* *NH2NH → *NHNH + *H over W(110): r2SCAN+rVV10//rev-vdW-DF2 (remark: the same calculation in rev-vdW-DF2 missed its lab check) activation barrier from the adsorbed reactant 1.08 eV
* Al2O3/Al0.25Ga0.75N(0001) stack, Al atom (bonded to 3 O at 1.75 to 1.85 Å and 1 Al at 2.66 Å; 1.7 Å from the defect's centre; 4.6 Å into the amorphous Al2O3 from the interface at the Ga face (0001) of Al0.25Ga0.75N) at an O vacancy (charge 0; 4.8 Å into the amorphous Al2O3 from the interface at the Ga face (0001) of Al0.25Ga0.75N) in a stack: HSE06 ΔSCF (remark: atoms' shifts narrowly missed their lab check; one small model of the interface; the glass has partly ordered; atoms move off their sites; the frozen core made Al's shifts 12% off in test molecules) core-level Al 2p binding-energy shift (relative to the same atom without the defect) -1.01 eV
* amorphous InGaZnO4 cooled from the melt at 270 K/ps, O atom (bonded to 2 In and 1 Zn at 1.93 to 2.05 Å), undefected host, quenched structure no. 8: r²SCAN (remark: such values missed their lab check; a learned potential made the glass) quadrupole coupling C_Q of ¹⁷O 4.34 MHz, field-gradient asymmetry η 0.78
* Dy-doped, O-deficient anatase TiO2 (2 Dy_Ti + 1 V_O in 16 f.u.), lowest-energy arrangement identified, zero stress, space group P1, ideal anatase setting with a ≤ b, monodomain, clamped (constant-strain) response at 0 K: GGA-PBEsol (remark: the same calculation in r2SCAN+rVV10 missed its lab check; the anatase cell is probably only metastable; functionals disagree on whether it's polar; the cell is polar, so this may be a frozen ferroelectric's response) mean static permittivity 42.4, static permittivity along a 54.2, static permittivity along b 46.1, static permittivity along c 26.9